When RuCoNiAl3 in P4mm (-1% biaxial strain in the (110) plane) is calculated with HSE06, the computed electronic band gap is 0.00 eV.

When Hf2Al in P6_3/mmc (on the lattice of Nb2Al) is calculated with HSE06, the computed electronic band gap is 0.00 eV.

When Ta2Al3Co3 in C222 is calculated with LAK (remark: doubtful), the computed electronic band gap is 0.00 eV.

We ran HSE12s on BaNi3Li2 in P6/mmm (on the lattice of BaNi3Zn2) and found that its computed electronic band gap is 0.00 eV.

We ran PBEsol+D3(BJ)+U on ordered Mg0.75Zn0.25O in R-3m and found that its computed electronic band gap is 4.25 eV.

When ScInAl2O6 in P-3m1 (at 4 GPa) is calculated with LAK, the computed electronic band gap is 4.12 eV.

When NaHTe in C2 is calculated with HSEsol, the computed electronic band gap is 3.16 eV.

We ran r2SCAN on RbCdYF6 in P312 and found that its computed electronic band gap is 5.88 eV.

When LiSr2CuO4 in P4/mmm is calculated with MS-PBEl, the computed electronic band gap is 0.54 eV.

We ran GFN1-xTB (tight binding) on GeSi7 in Cmm2 (remark: doubtful: the gap is so narrow that the bands may be crossed or inverted) and found that its computed electronic band gap is 0.13 eV.

We ran DD-r2SCANH+SOC on BaMgAsBr in P4/nmm (+1% biaxial strain in the (110) plane) and found that its computed electronic band gap is 2.35 eV.

When LiH in R3m (-3% biaxial strain in the (0001) plane) is calculated with HSE06, the computed electronic band gap is 4.19 eV.

When MgBi2Te4 in R-3m is calculated with DD-r2SCANH, the computed electronic band gap is 1.25 eV.

When RbMg2BO3Br2 in R32 is calculated with HSE06, the computed electronic band gap is 5.73 eV.

When SrTiSb in I4/mmm (+1% biaxial strain in the (110) plane) is calculated with HSE06, the computed electronic band gap is 0.00 eV.

When ZrPbO4 in I4_1md is calculated with GW (G0W0@HSE06), the computed electronic band gap is 2.39 eV.

In the lab, unstrained LiZnAs (F-43m) shows a band gap of 1.5 eV (direct). When half-Heusler LiZnAs (+2% uniaxial strain along [110], other dimensions held) is calculated with M11, the computed electronic band gap is 5.58 eV.

When LiGeNO in Pmmn is calculated with HSE06, the computed electronic band gap is 3.38 eV.

We ran HSE06 on B2PSb in R3m (+2% uniaxial strain along [11-20], other dimensions held) and found that its computed electronic band gap is 0.77 eV.

We ran PBEsol+DMFT on ScV3B8 in P6/mmm and found that its computed electronic band gap is 0.00 eV.

When Ti4N3 in Cmmm (-1.5% uniaxial strain along [010]) is calculated with HSE06, the computed electronic band gap is 0.00 eV.

When NbRuCu in P63/mmc (on the lattice of NbRuIr) is calculated with HISS+SOC, the computed electronic band gap is 0.00 eV.

We ran r2SCAN on Nb2MoCN2 in Amm2 and found that its computed electronic band gap is 0.00 eV.

Measurements on RhSn2 (I4/mcm) find a band gap of 0 eV (C16, a metal, no gap). We ran MS-B86bl on RhSn2 in I4/mcm and found that its computed electronic band gap is 0.00 eV.